DFT results

Task: estimate the GGA-PBE result for the Σ = 5 (310) CSL boundary in Co with B and Ta segregants.
Answer: E$_{GB}$ -0.906 J/m², interfacial work of separation 5.25 J/m², weakest-bound solute segregation energy -1.13 eV and excess free volume per unit boundary area 1.09 angstrom

Q: What does VASP (PBEsol) give for the Σ = 5 (310) CSL boundary in Ir with B and H segregants?
A: The E$_{GB}$ is 0.011 J/m² and the excess free volume per unit boundary area is 0.632 angstrom.

Q: What does VASP (PBEsol) give for the Σ11(113) boundary in Al decorated with both Co and Fe?
A: The E$_{GB}$ is -0.122 J/m², the GB segregation energy is -0.348 eV per solute and the excess free volume per unit boundary area is 0.534 angstrom.

Task: estimate the DFT code (PBE) result for a Σ5(310) Co boundary containing Ta solute.
Answer: E$_{GB}$ 0.382 J/m², GB segregation energy -1.08 eV per solute, solute embrittlement potency (EP) -0.913 eV per solute and weakest-bound solute segregation energy -1.08 eV

Task: estimate the GGA-PBE result for a Σ7(21-30) zirconium bicrystal with two Si impurity atoms at the interface.
Answer: E$_{GB}$ -0.167 J/m², GB segregation energy -1.01 eV per solute, weakest-bound solute segregation energy -1.33 eV and excess free volume per unit boundary area 0.585 angstrom

Task: estimate the VASP (PBEsol) result for a Σ7(21-30) titanium bicrystal with two B impurity atoms at the interface.
Answer: E$_{GB}$ -0.422 J/m², interfacial work of separation 3.96 J/m² and GB segregation energy -1.06 eV per solute

Task: estimate the DFT code (PBE) result for Ta Σ3(112) with B.
Answer: E$_{GB}$ -0.208 J/m², GB segregation energy -0.675 eV per solute, weakest-bound solute segregation energy -0.675 eV and excess free volume per unit boundary area 0.302 angstrom

Q: What does VASP (PBEsol) give for the Σ11(113) grain boundary in palladium with segregated boron?
A: The E$_{GB}$ is 0.078 J/m², the solute embrittlement potency (EP) is -0.350 eV per solute, the weakest-bound solute segregation energy is -0.681 eV and the excess free volume per unit boundary area is 0.261 angstrom.